According to r2SCAN, Ca2MnGaS5 (Cmc2_1) has an electron density of states mass of 2.2 m_e, an effective density of conduction states at 300 K of 8.2e+19 per cm³, a distance to the next conduction band of its spin of 0.28 eV, a hole mass of 1.6 m_e, a hole density of states mass of 3.8 m_e and an effective density of valence states at 300 K of 1.8e+20 per cm³. According to r2SCAN, chromatite (CaCrO4) has an electron density of states mass of 1.4 m_e, an effective density of conduction states at 300 K of 4.3e+19 per cm³, a distance to the next conduction band of 0.32 eV, a hole mass of 4.9 m_e, a hole density of states mass of 6.0 m_e and an effective density of valence states at 300 K of 3.7e+20 per cm³.